Compound, Case, Theory, Remark, Mean Cl-Cu ICOHP for added Cl bonded to 2 Cu [eV], "Mean ICOBI per Cl–Cu bond, added Cl with 2 Cu neighbors"
"Cu2O(111), bare before modification, with each of 0.8 O per nm² replaced by 2 Cl", 1.24 nm^2 surface supercell, r²SCAN+rVV10, "a rebuilt layer, which a real surface needn't reach; from a provisional projection; its electronic state is in doubt", -2.29, 0.34